First-principles data

V_Zn in zincite (zinc oxide) (charge -1, spin 1/2, about Cs symmetry, nucleus: Zn with 4 O at 1.96 to 1.99 Å, 3.55 Å from the atom with the most spin, mean of 2 alike) was studied in PBEsol on HSE06 geometries (remark: the isotropic part lacks core polarization), where its isotropic hyperfine coupling constant of ⁶⁷Zn equals -1.95 MHz and its ⁶⁷Zn anisotropic hyperfine constant b (A∥ = a + 2b) equals -0.03 MHz.